{"formula": "a-InGaZnO4 (cooling rate 270 K/ps)", "case": "Zn atom (bonded to 4 O; 2.47 Å from the defect) at interstitial H (charge +1; as a hydroxyl; nearest metals Ga at 2.4 Å, Zn at 2.5 Å, Zn at 2.6 Å, In at 2.9 Å and Zn at 2.9 Å)", "xc": "r²SCAN", "remark": "not checked against measurements; a learned potential made the glass; includes a lasting rearrangement of the glass; without the cell's charged background, about 0.2 eV higher per unit of positive charge; with the core hole its sign may differ", "Zn 1s binding energy shift in the initial-state approximation, relative to the Zn mean in the pristine film [eV]": 0.28, "ΔEB(Zn 1s, initial state) with respect to the same site in the defect-free cell [eV]": 0.24}
{"formula": "amorphous In-Zn-O with In:Zn = 1:3", "case": "Zn atom (bonded to 4 O; 2.53 Å from the defect) at interstitial H (charge -1; as a hydroxyl; nearest metals Zn at 2.4 Å, Zn at 2.5 Å, Zn at 2.6 Å, Zn at 2.6 Å and Zn at 2.7 Å)", "xc": "r²SCAN", "remark": "not checked against measurements; a learned potential made the glass; it may ionize in a larger cell; metals trap two of the electrons, and in HSE06 such forms are almost never as stable as charge +1; without the cell's charged background, about 0.2 eV higher per unit of positive charge; with the core hole its sign may differ", "Zn 1s binding energy shift in the initial-state approximation, relative to the Zn mean in the pristine film [eV]": 0.05, "ΔEB(Zn 1s, initial state) with respect to the same site in the defect-free cell [eV]": -0.09}